{"formula": "beta-silicon nitride", "sg": "P6_3/m, no. 176", "case": "oxygen interstitial, charge state q = 0", "xc": "PBEsol", "on-site force constant of O along the softest direction [eV/Å²]": 5.1, "middle eigenvalue of the on-site force-constant matrix of O [eV/Å²]": 13.0, "on-site spring constant k_max of oxygen in the direction of greatest stiffness [eV/Å²]": 24.3}
{"formula": "zinc-blende boron phosphide", "sg": "F-43m, no. 216", "case": "oxygen at the phosphorus position, charge state -1, O relaxed off-center", "xc": "HSE06", "remark": "from a small supercell, whose images affect the defect strongly", "on-site force constant of O along the softest direction [eV/Å²]": 4.2, "middle eigenvalue of the on-site force-constant matrix of O [eV/Å²]": 9.5, "on-site spring constant k_max of oxygen in the direction of greatest stiffness [eV/Å²]": 33.6}